Simulation summary

1. Al₂CrZr₆ (P6̄2m): DFT (r2SCAN) states at the Fermi level 0.84 per eV per atom
2. WBaS₄ (P2₁/c): r2SCAN+rVV10 energy above hull 51 meV/atom, cohesive energy 5.08 eV/atom, density 4.43 g/cm³, formation energy with spin-orbit coupling -1.247 eV/atom
3. Li4CaIn8 (I4/mmm): DFT (r2SCAN) wavelength (dip in reflectance) 520 nm, reflectance (dip in reflectance) 70 %
4. CaCsSb (P4/nmm): r2SCAN+rVV10 shear modulus 9.1 GPa, Young's modulus 23.6 GPa, Poisson ratio 0.30, density 3.83 g/cm³, hydrostatic bulk modulus 19.8 GPa, universal anisotropy index 1.8
5. V₂NbB (Cmcm): DFT (r2SCAN) nearest neighbours (V–B) 2.24 Å, nearest neighbours (Nb–B) 2.48 Å
6. Ta₂Ca₄O₉ (P3̄c1): DFT (r2SCAN) mean Bader basin volume (Ca) 11.9 Å³, mean Bader basin volume (Ta) 9.4 Å³, mean Bader basin volume (O) 15.0 Å³
7. Al₄Ta₂Y (I4/mmm): DFT (r2SCAN) states at Fermi level with spin-orbit coupling 0.39 per eV per atom, cohesive energy with spin-orbit coupling 5.21 eV/atom
8. ScYCTe (P6₃mc): DFT (r2SCAN) mean Bader basin volume (Y) 14.8 Å³, mean Bader basin volume (Sc) 10.9 Å³, mean Bader basin volume (C) 21.3 Å³, mean Bader basin volume (Te) 34.4 Å³
9. MoNa₄O₂N₂ (P1̄): DFT (r2SCAN) mean electron effective mass 0.91 m_e
10. Ho₂CeRb₃S₆ (C2/m): r2SCAN+rVV10 electron density of states mass 0.99 m_e, effective density of conduction states at 300 K 2.5e+19 per cm³, distance to the next conduction band of its spin 0.17 eV, distance to the conduction bottom of the other spin 0.06 eV, hole density of states mass 21 m_e, effective density of valence states at 300 K 2.3e+21 per cm³
11. UScSr₂O₆ (P2₁/c): r2SCAN+U magnetisation 0.081 T
12. aluminum iodate (P6₃): DFT (r2SCAN) electrons per atom (filled shells, Al 3p) 0.7, band centre from the valence band top (filled shells, Al 3p) -4.58 eV, electrons per atom (filled shells, I 5p) 2.2, band centre from the valence band top (filled shells, I 5p) -4.95 eV, electrons per atom (filled shells, O 2p) 5.0, band centre from the valence band top (filled shells, O 2p) -2.25 eV
13. Fe₃Cd₂O₈ (C2): r2SCAN+U shifted to the HSE06 gap refractive index at 589 nm (nearly perpendicular to the bc plane) 2.77, refractive index at 589 nm (at 3° from c) 3.16, refractive index at 589 nm (along b) 3.20
14. Y5RuSi2 (Pbam): DFT (r2SCAN) formation energy -0.6 eV/atom
15. Ir₅NiSc₂B₂ (P4/mbm): DFT (r2SCAN) largest spin moment within a sphere 1.03 μB, best other order less best altermagnet -51 meV per magnetic atom
16. Sn₃IrRh₂La₃ (P6̄2m): DFT (r2SCAN) absorption of a small sphere in water (400 to 700 nm) 12 μm²/μm³, absorption of a small sphere in water (700 to 1350 nm) 5.6 μm²/μm³
17. SrBeNpN3 (P21/m): hybrid DFT (HSE06) calculated band gap 2.4 eV
18. cesium metagermanate (P2₁/c): DFT (r2SCAN) electrons per atom (filled shells, O 2p) 5.1, band centre from the valence band top (filled shells, O 2p) -1.47 eV
19. BiHfCa (P4/nmm): r2SCAN+rVV10 formation energy -0.6 eV/atom
20. AuLaSrTe₃ (Pnma): r2SCAN+rVV10 shifted to the HSE06 gap calculated onset above band gap 0.35 eV, onset of direct absorption at 10 per μm 2.39 eV, direct absorption at 589 nm 4.2 per μm, efficiency of an ideal solar cell 0.5 μm thick by direct absorption 21.8 %
21. PtFe₇N₂ (Fm3̄m): DFT (r2SCAN) field gradient Vzz (Pt) 0.00 ×10²¹ V/m², field gradient Vzz (N) 0.00 ×10²¹ V/m²
22. Al₄Au₈Ca (I4/mmm): DFT (r2SCAN) volume 18 Å³/atom
23. ScMgZrTi (P4mm): DFT (r2SCAN) mean Bader charge (Sc) 0.90 e, mean Bader charge (Mg) 0.31 e, mean Bader charge (Zr) -0.77 e, mean Bader charge (Ti) -0.44 e
24. IrCs₂OCl₅ (Cmcm): r2SCAN+rVV10 bulk over shear modulus 2.11, longitudinal sound speed 2.68 km/s, transverse sound speed 1.45 km/s, mean sound speed 1.61 km/s, Debye temperature 159 K, minimum lattice thermal conductivity 0.34 W/(m K)